DFT results

According to RPBE, a Si adatom on Cu(111) (remark: the same calculation in r2SCAN+rVV10 missed its lab check on barriers) has a ΔE_hop, easy direction of 0.056 eV.